DFT results

According to r²SCAN+rVV10 shifted to the HSE06 gap, C₁₀H₆Cl₆N₂Zn (P4̄b2) has a direct absorption edge (α = 1 μm⁻¹) of 4.53 eV, a computed absorption onset relative to the band gap of 0.19 eV, a direct absorption edge (α = 10 μm⁻¹) of 4.87 eV, an α_direct at λ = 589 nm of 0.00 per μm and an ideal solar conversion efficiency of a 0.5 micron thick PV cell without phonon-assisted absorption of 0.0 %.
At the r²SCAN+U+rVV10 shifted to the HSE06 gap level, NiBrCl (Pmn21) shows a direct absorption edge (α = 1 μm⁻¹) of 3.91 eV, a computed absorption onset relative to the band gap of 0.31 eV, a direct absorption edge (α = 10 μm⁻¹) of 4.11 eV, an α_direct at λ = 589 nm of 0.00 per μm and an ideal solar conversion efficiency of a 0.5 micron thick PV cell without phonon-assisted absorption of 0.2 %.
At the r²SCAN+rVV10 shifted to the HSE06 gap level, SrNaKBr₄ (Imma) shows a direct absorption edge (α = 1 μm⁻¹) of 5.37 eV, a computed absorption onset relative to the band gap of 0.13 eV, a direct absorption edge (α = 10 μm⁻¹) of 6.71 eV, an α_direct at λ = 589 nm of 0.00 per μm and an ideal solar conversion efficiency of a 0.5 micron thick PV cell without phonon-assisted absorption of 0.0 %.
At the r²SCAN+rVV10 shifted to the HSE06 gap level, SnCl₂·2H₂O (P2₁/c) shows a direct absorption edge (α = 1 μm⁻¹) of 4.87 eV, a computed absorption onset relative to the band gap of 0.10 eV, a direct absorption edge (α = 10 μm⁻¹) of 4.88 eV, an α_direct at λ = 589 nm of 0.00 per μm and an ideal solar conversion efficiency of a 0.5 micron thick PV cell without phonon-assisted absorption of 0.0 %.
At the r²SCAN shifted to the HSE06 gap level, SrFr₂F₄ (I4/mmm) shows a direct absorption edge (α = 1 μm⁻¹) of 7.31 eV, a computed absorption onset relative to the band gap of 0.26 eV, a direct absorption edge (α = 10 μm⁻¹) of 8.51 eV, an α_direct at λ = 589 nm of 0.00 per μm and an ideal solar conversion efficiency of a 0.5 micron thick PV cell without phonon-assisted absorption of 0.0 %.
At the r²SCAN shifted to the HSE06 gap level, NiC₂N₄H₂ (Pnnm) shows a direct absorption edge (α = 1 μm⁻¹) of 4.41 eV, a computed absorption onset relative to the band gap of 0.47 eV, a direct absorption edge (α = 10 μm⁻¹) of 4.46 eV, an α_direct at λ = 589 nm of 0.00 per μm and an ideal solar conversion efficiency of a 0.5 micron thick PV cell without phonon-assisted absorption of 0.0 %.
According to r²SCAN shifted to the HSE06 gap, CdSrB₂O₅ (C2/c) has a direct absorption edge (α = 1 μm⁻¹) of 5.71 eV, a computed absorption onset relative to the band gap of 0.61 eV, a direct absorption edge (α = 10 μm⁻¹) of 6.67 eV, an α_direct at λ = 589 nm of 0.00 per μm and an ideal solar conversion efficiency of a 0.5 micron thick PV cell without phonon-assisted absorption of 0.0 %.
At the r²SCAN+rVV10 shifted to the HSE06 gap level, C₁₀H₁₂N₂O₄S (P1̄) shows a direct absorption edge (α = 1 μm⁻¹) of 3.64 eV, a computed absorption onset relative to the band gap of 0.10 eV, a direct absorption edge (α = 10 μm⁻¹) of 3.77 eV, an α_direct at λ = 589 nm of 0.00 per μm and an ideal solar conversion efficiency of a 0.5 micron thick PV cell without phonon-assisted absorption of 0.7 %.
According to r²SCAN+U shifted to the HSE06 gap, CoY₂GeO₆ (P2₁/c) has a direct absorption edge (α = 1 μm⁻¹) of 4.83 eV, a computed absorption onset relative to the band gap of 0.41 eV, a direct absorption edge (α = 10 μm⁻¹) of 5.93 eV, an α_direct at λ = 589 nm of 0.00 per μm and an ideal solar conversion efficiency of a 0.5 micron thick PV cell without phonon-assisted absorption of 0.0 %.
According to r²SCAN shifted to the HSE06 gap, Zn₂AsO₅H (P1̄) has a direct absorption edge (α = 1 μm⁻¹) of 4.91 eV, a computed absorption onset relative to the band gap of 0.39 eV, a direct absorption edge (α = 10 μm⁻¹) of 5.81 eV, an α_direct at λ = 589 nm of 0.00 per μm and an ideal solar conversion efficiency of a 0.5 micron thick PV cell without phonon-assisted absorption of 0.0 %.
At the r²SCAN+rVV10 shifted to the HSE06 gap level, (H₃O)Cl·5H₂O (Pbcm) shows a direct absorption edge (α = 1 μm⁻¹) of 6.87 eV, a computed absorption onset relative to the band gap of 0.09 eV, a direct absorption edge (α = 10 μm⁻¹) of 7.76 eV, an α_direct at λ = 589 nm of 0.00 per μm and an ideal solar conversion efficiency of a 0.5 micron thick PV cell without phonon-assisted absorption of 0.0 %.
According to r²SCAN+rVV10 shifted to the HSE06 gap, C₁₈H₄₈GeSi₃Sn (R3) has a direct absorption edge (α = 1 μm⁻¹) of 5.65 eV, a computed absorption onset relative to the band gap of 0.17 eV, a direct absorption edge (α = 10 μm⁻¹) of 5.90 eV, an α_direct at λ = 589 nm of 0.00 per μm and an ideal solar conversion efficiency of a 0.5 micron thick PV cell without phonon-assisted absorption of 0.0 %.